{"formula": "zinc-blende BP", "sg": "F-43m", "case": "interstitial Cr, with the pure elements as reservoirs", "xc": "HSE06", "remark": "a lower state may be missing; a hybrid suits this metal reservoir poorly; not checked against measurements", "energy of defect formation with the Fermi level at the gap centre [eV]": 4.43, "defect charge state q (EF at midgap) [e]": 0.00, "formation energy (charge +2, Fermi level at VBM) [eV]": 3.56, "formation energy (charge +1, Fermi level at VBM) [eV]": 3.65, "formation energy (charge 0, Fermi level at VBM) [eV]": 4.43}
{"formula": "PH3/monoclinic ZrO2(-111) adsorption system, bare surface", "case": "molecular adsorption, coverage 0.75 nm⁻²", "xc": "r²SCAN+rVV10", "slab deformation energy [eV]": 0.07, "adsorbate deformation energy [eV]": 0.05, "interaction energy of the strained adsorbate and surface in the distortion/interaction analysis [eV]": -0.82, "adsorption energy contribution from nonlocal vdW correlation [eV]": -0.17, "change in zero-point energy upon adsorption [eV]": 0.07, "highest normal-mode wavenumber of the adsorbate in the harmonic approximation [cm⁻¹]": 2463}
{"formula": "dissociation of adsorbed Co(CO)3 into adsorbed Co(CO)2 and CO on the Si-terminated CoSi2(111) surface", "xc": "r²SCAN+rVV10//rev-vdW-DF2", "remark": "this method puts whole depositions too far uphill", "energy of reaction with all species adsorbed separately [eV]": -1.40}
{"formula": "a-SiO2 (4.1 OH/nm²)", "case": "N atom (in C16H41HfN4; bonded to 2 C and Hf; N-C 1.45 to 1.46 Å, N-Hf 2.08 Å; one of 2 alike) of reacted Hf(NEt2)4 (turned into C16H41HfN4 (with H from the slab, on O)), at a coverage of 0.34/nm²", "xc": "r²SCAN on r²SCAN+rVV10 geometries", "remark": "one small patch, and a learned potential made the glass; the surface is metastable, as it has a lower form; other products may be lower", "Bader atomic charge q(N) in the electronic ground state [e]": -1.29, "Bader charge of N with the core hole (hole charge included) [e]": -1.21, "Bader electrons gained by the adsorbate upon core-hole creation (overestimates the charge transfer)": 0.07}